DFT results

Na3 S3 Sb1 (R3m); r²SCAN; effective mass of electrons: 0.67 m0